First-principles data

Within r²SCAN, a dilute P solute in Ir2Si [Pnma] (remark: it replaces Si; with a chemical potential of -1.7 eV for the replaced atom) is found to have a heat of solution ΔH_sol from the pure element of -0.69 eV. A (112) slab of tetragonal BaSr2GaO4F [#140] (top layer a half layer of Ba2Sr2O2, then 2 O) was studied in r²SCAN, where its change in distance of the outermost Ba atoms from the slab midplane on relaxation equals -0.28 angstrom, its change in distance of the outermost Sr atoms from the slab midplane on relaxation equals -0.19 angstrom and its change in distance of the outermost O atoms from the slab midplane on relaxation equals -0.15 angstrom. Al on Zn's site in MgZn7Se8 [F-43m] (site 24g at 0 0.25 0.25) was studied in HSE06, where its transition level ε(+/0) measured from the VBM equals 2.47 eV and its transition level ε(+/0) measured down from the CBM equals 0.02 eV. Within r²SCAN with HSE06 band edges, F on O's site in MgCoBO4 [Pnma] (site 8d at 0.15 0.54 0.28) is found to have a ZPL (h⁺ capture at q = 0) of 2.90 eV, a relaxation energy for hole capture in charge state 0 of 0.96 eV, a mean energy of the phonons coupled to hole capture by a centre of charge 0 of 69 meV, a Huang–Rhys factor (lower bound) for hole capture in the 0 charge state of 13.8, a classical NMP hole-capture barrier (initial charge state 0) of 0.99 eV and a vertical emission energy for radiative hole capture by the 0 state of 1.95 eV. Mg on Cu's site in YCuSe2 [P2/m] (in the growth that favours it most) was studied in r²SCAN with HSE06 band edges (remark: further charges may be stable), where its formation energy (charge +1, Fermi level at VBM) equals 0.14 eV and its formation energy (charge 0, Fermi level at VBM) equals 1.73 eV. Within r²SCAN+rVV10, a (0001) slab of rhombohedral Bi10Se3 [#166] (top layer Bi, then Bi, Bi, Bi and Se) is found to have a vacuum work function of 4.2 eV. The O vacancy (V_O) in PX-phase lead titanium oxide (site 8h at 0.26 0.55 0, in the growth that favours it most) was studied in r²SCAN with HSE06 band edges, where its defect formation energy with EF halfway between the VBM and CBM equals 0.27 eV. Within r²SCAN, diffusion of Ni-site Mo via Ni vacancies in orthorhombic nickel monosilicide is found to have a migration barrier height along [0 1 0] of 2.38 eV, a highest saddle-point energy for solute jumps of 2.02 eV and an upper limit of the migration energy for three-dimensional diffusion of 2.50 eV. La on Ba's site in BaYCuTe2Se [Cmcm] was studied in HSE06, where its transition level ε(+/0) measured from the VBM equals 1.24 eV and its transition level ε(+/0) measured down from the CBM equals 0.03 eV. The C vacancy (V_C) in monoclinic C10H10N2S6Zn [#15] (site 8f at 0.05 0.26 0.06, in equilibrium with the phases into which the crystal would decompose) was studied in r²SCAN+rVV10 with HSE06 band edges (remark: further charges may be stable), where its formation energy (charge 0, Fermi level at VBM) equals 0.46 eV. Within r²SCAN+rVV10, a (112) slab of CuAu-type InGaAs2 (top layer As, then InGa, from the bulk band edges) is found to have an ionisation energy of 5.0 eV. Within r²SCAN+rVV10 with HSE06 band edges, In-site Sn (Sn_In) in tetragonal Cu2InAlTe4 [#121] (in the growth that favours it most) is found to have a formation energy (charge +1, Fermi level at VBM) of 0.03 eV, a formation energy (charge 0, Fermi level at VBM) of 0.68 eV and a formation energy (charge -1, Fermi level at VBM) of 1.68 eV. Within r²SCAN, a dilute Sr solute in C49-titanium disilicide (remark: it replaces Ti) is found to have a solution energy at the solubility limit of 4.02 eV and a volume change of 20.4 Å³ per solute atom. A (001) slab of orthorhombic Ba2IrO5 [#62] (top layer Ba, then O) was studied in r²SCAN, where its sphere-integrated magnetic moment of the topmost iridium atoms equals 1.02 Bohr magnetons. Within r²SCAN+rVV10 with HSE06 band edges, a Na-on-Ga antisite (Na_Ga) in hexagonal K6Na3GaSb4 [#194] is found to have a transition level ε(+/0) measured from the VBM of 0.19 eV, a transition level ε(+/0) measured down from the CBM of 1.19 eV, a transition level ε(0/−) measured from the VBM of 0.50 eV, a transition level ε(0/−) measured down from the CBM of 0.88 eV, a transition level ε(−/2−) measured from the VBM of 1.31 eV and a transition level ε(−/2−) measured down from the CBM of 0.07 eV. A (100) slab of orthorhombic YbSb2S4 [#62] (top layer S, then YbS and Sb) was studied in r²SCAN, where its sphere-integrated magnetic moment of the topmost ytterbium atoms equals 0.52 Bohr magnetons. The (101) surface of BaLa2PdO5 [P4/mbm] (ending in La over 2 O) was studied in r²SCAN, where its change in distance of the outermost La atoms from the slab midplane on relaxation equals -0.11 angstrom. Al-site Mg (Mg_Al) in orthorhombic perovskite scandium orthoaluminate was studied in r²SCAN with HSE06 band edges (remark: further charges may be stable), where its transition level ε(0/−) measured from the VBM equals 0.84 eV and its transition level ε(0/−) measured down from the CBM equals 5.73 eV. Within r²SCAN+rVV10 with HSE06 band edges, the Bi vacancy (V_Bi) in tetragonal BaMgBiF [#129] (in the growth that favours it most) is found to have a defect formation energy with EF halfway between the VBM and CBM of 1.08 eV. Mg on Ga's site in Ga4As3P [P-43m] (in the growth that favours it most) was studied in r²SCAN with HSE06 band edges, where its formation energy (charge 0, Fermi level at VBM) equals 1.13 eV and its formation energy (charge -1, Fermi level at VBM) equals 1.16 eV. Within r²SCAN with HSE06 band edges, Sr-site La (La_Sr) in cubic Sr2CoTaO6 [#225] (remark: further charges may be stable) is found to have a no. of unpaired e⁻ (charge +1) of 0.00 and a no. of unpaired e⁻ (charge 0) of 1. The (010) surface of BaTe2O6 [Cmcm] (ending in Ba over O and 4 O) was studied in r²SCAN, where its change in distance of the outermost Ba atoms from the slab midplane on relaxation equals -0.45 angstrom. Within HSE06, Ca on Hf's site next to F on O's site in monoclinic HfO2 [P21/c] (remark: the host may rearrange around Ca_Hf–F_O(+1); the host may rearrange around Ca_Hf(0)) is found to have a binding energy Eb (isolated defects minus complex) for Fermi level at the host's own trapped hole's level of 0.47 eV. orthorhombic ScCrO2Cl2 [#25] was studied in r²SCAN+U+rVV10, where its area-normalized exfoliation energy equals 14.0 meV/Å², its E_exf equals 30 meV per atom, its vacuum level difference between the two sides of the monolayer equals 0.28 eV and its M_tot (monolayer) equals 3 μB per formula unit. Within r²SCAN, the (001) surface of Tb2FeGa8 [P4/mmm] (ending in TbGa over 2 Ga and TbGa and, on the other side, ending in 2 Ga over Fe) is found to have an average surface formation energy of 1.12 J m-2 and an isotropic part of the mean tensile surface stress of 1.6 N/m. Within r²SCAN+rVV10, a (210) slab of NaCl-type strontium monoselenide (top layer a half layer of SrSe, then SrSe, from the bulk band edges) is found to have an ionisation energy of 4.8 eV. Cl on O's site in NaPO3NH3 [P63] was studied in r²SCAN with HSE06 band edges, where its transition level ε(+/−) measured from the VBM equals 4.54 eV and its transition level ε(+/−) measured down from the CBM equals 2.52 eV. Within r²SCAN+rVV10 with HSE06 band edges, GaAlSb2 [P-4m2] is found to have a Fermi-level limit for hole doping measured upward from the top of the valence band of -0.65 eV and a depth of the n-type pinning level below EC of -0.25 eV. Within r²SCAN with HSE06 band edges, the W vacancy (V_W) in rhombohedral Ba3W2O9 [#167] (remark: further charges may be stable) is found to have a no. of unpaired e⁻ (charge -2) of 0.00, a no. of unpaired e⁻ (charge -3) of 1, a no. of unpaired e⁻ (charge -4) of 0.00 and a no. of unpaired e⁻ (charge -6) of 0.00. Ca migration by the interstitial mechanism in ZnO [P63mc] (wurtzite, charge +2) was studied in r²SCAN (remark: In r2SCAN a form with the displaced host atom further from the guest, or the host further rearranged, lies up to 0.3 eV below the lowest compact form), where its barrier to migration along the (0 0 1) plane equals 0.43 eV and its upper limit of the migration energy for three-dimensional diffusion equals 0.89 eV. A (101) slab of tetragonal Nb3Au2 [#139] (top layer Nb, then Nb) was studied in r²SCAN, where its vacuum work function equals 3.8 eV. A (001) slab of monoclinic HfPdGe [#11] (top layer HfPdGe, then Pd) was studied in r²SCAN, where its isotropic surface stress f (tensile positive) equals 3.3 N/m.